We ran hybrid DFT (HSE06) on aluminum nitride (AlN) in No. 225 and found that its modulus of rigidity (Hill average) is 240.4 GPa, its VRH-averaged elastic modulus E is 561.1 GPa, its elastic constant C<sub>11</sub> is 476.9 GPa, its elastic constant C<sub>12</sub> is 182.6 GPa, its elastic constant C<sub>44</sub> is 334.2 GPa and its Poisson's ratio from the Hill-averaged bulk and shear moduli is 0.167. Experimentally, AlN (P63mc) has a shear modulus of 131 GPa (ceramic, average over several tests, plate impact tests) and a Poisson's ratio of 0.26. Experimentally, AlN (phase not stated) has a Young's modulus of 320 GPa (ceramic, density 3.0 g/cm3). We ran PET-OMat-S (machine-learned potential) on Co4Al2Si3Ge in Cm and found that its modulus of rigidity (Hill average) is 82.20 GPa, its VRH-averaged elastic modulus E is 210.7 GPa, its frequency of the highest optical mode at Γ in the computed cell is 425.8 1/cm, its energy relative to the composition-weighted average of Co<sub>2</sub>AlSi<sub>2</sub> and Co<sub>2</sub>AlGe<sub>2</sub> in their P-3m1 forms is 7.720 meV per atom, its Poisson's ratio from the Hill-averaged bulk and shear moduli is 0.282 and its polycrystalline longitudinal sound velocity is 6.821 km s⁻¹. When Au5Cu3Ni in Fmm2 is calculated with EAM (force field), the modulus of rigidity (Hill average) is 34.30 GPa, the VRH-averaged elastic modulus E is 95.22 GPa, the frequency of the highest optical mode at Γ in the computed cell is 173.6 1/cm, the energy relative to the composition-weighted average of Au<sub>5</sub>Cu<sub>4</sub> and Au<sub>5</sub>Ni<sub>4</sub> in their I4/mmm forms is 0.715 meV per atom, the Poisson's ratio from the Hill-averaged bulk and shear moduli is 0.388 and the polycrystalline longitudinal sound velocity is 3.486 km s⁻¹. When AgBC<sub>4</sub>PN<sub>3</sub> in No. 160 is calculated with DFT (r2SCAN), the modulus of rigidity (Hill average) is 3.51 GPa, the VRH-averaged elastic modulus E is 10.19 GPa, the Poisson's ratio from the Hill-averaged bulk and shear moduli is 0.453, the polycrystalline longitudinal sound velocity is 4.540 km s⁻¹, the polycrystalline shear wave velocity is 1.337 km s⁻¹ and the θ<sub>D</sub> from elastic constants is 166.4 K. We ran PET-OMAD-S (machine-learned potential) on InAlTe3 in P21/c and found that its modulus of rigidity (Hill average) is 8.84 GPa, its VRH-averaged elastic modulus E is 23.40 GPa, its Poisson's ratio from the Hill-averaged bulk and shear moduli is 0.324, its polycrystalline longitudinal sound velocity is 2.539 km s⁻¹, its polycrystalline shear wave velocity is 1.296 km s⁻¹ and its θ<sub>D</sub> from elastic constants is 134.6 K. When monoclinic ZnInLaTe3 in P21/m is calculated with DFT (r2SCAN), the modulus of rigidity (Hill average) is 13.00 GPa, the VRH-averaged elastic modulus E is 31.90 GPa, the Poisson's ratio from the Hill-averaged bulk and shear moduli is 0.228, the polycrystalline longitudinal sound velocity is 2.610 km s⁻¹ and the polycrystalline shear wave velocity is 1.550 km s⁻¹. When intermetallic CrPdAg<sub>2</sub> in No. 123 is calculated with SevenNet-l3i5 (machine-learned potential) (remark: doubtful: it relaxed to a cell whose proportions differ from the given one's by over 8%), the modulus of rigidity (Hill average) is 37.12 GPa, the VRH-averaged elastic modulus E is 99.07 GPa, the elastic constant C<sub>11</sub> is 131.3 GPa, the elastic constant C<sub>12</sub> is 88.02 GPa, the elastic constant C<sub>13</sub> is 87.23 GPa and the elastic constant C<sub>33</sub> is 112.8 GPa. When Y<sub>8</sub>InSe<sub>4</sub> (yttrium indium selenide) in No. 87 is calculated with PET-OMat-S (machine-learned potential), the modulus of rigidity (Hill average) is 25.74 GPa, the VRH-averaged elastic modulus E is 67.05 GPa, the elastic constant C<sub>11</sub> is 85.99 GPa, the elastic constant C<sub>12</sub> is 35.49 GPa, the elastic constant C<sub>13</sub> is 43.11 GPa and the elastic constant C<sub>33</sub> is 95.82 GPa. When intermetallic Ru<sub>2</sub>RhCo<sub>2</sub>Al<sub>5</sub> in No. 6 is calculated with PET-OMat-S (machine-learned potential), the modulus of rigidity (Hill average) is 110.3 GPa, the VRH-averaged elastic modulus E is 276.0 GPa, the frequency of the highest optical mode at Γ in the computed cell is 395.1 1/cm, the energy relative to the composition-weighted average of Ru<sub>3</sub>Co<sub>2</sub>Al<sub>5</sub> and Rh<sub>3</sub>Co<sub>2</sub>Al<sub>5</sub> in their P2/m forms is -19.37 meV per atom, the Poisson's ratio from the Hill-averaged bulk and shear moduli is 0.252 and the polycrystalline longitudinal sound velocity is 6.780 km s⁻¹. When Ru4GeSi3 in P4/mmm is calculated with PET-OMat-S (machine-learned potential), the modulus of rigidity (Hill average) is 105.6 GPa, the VRH-averaged elastic modulus E is 276.0 GPa, the elastic constant C<sub>11</sub> is 468.1 GPa, the elastic constant C<sub>12</sub> is 120.7 GPa, the elastic constant C<sub>13</sub> is 130.1 GPa and the elastic constant C<sub>33</sub> is 443.1 GPa. When Ba<sub>2</sub>Ca<sub>2</sub>SbBiS in No. 107 is calculated with DFT (PBEsol), the modulus of rigidity (Hill average) is 23.88 GPa, the VRH-averaged elastic modulus E is 58.88 GPa, the elastic constant C<sub>11</sub> is 88.29 GPa, the elastic constant C<sub>12</sub> is 13.73 GPa, the elastic constant C<sub>13</sub> is 11.97 GPa and the elastic constant C<sub>33</sub> is 79.36 GPa. We ran MACE-MPA-0 (machine-learned potential) on Zr4V3N7 in R3m and found that its modulus of rigidity (Hill average) is 107.0 GPa, its VRH-averaged elastic modulus E is 278.6 GPa, its elastic constant C<sub>11</sub> is 370.7 GPa, its elastic constant C<sub>12</sub> is 162.2 GPa, its elastic constant C<sub>13</sub> is 171.0 GPa and its elastic constant C<sub>33</sub> is 357.4 GPa.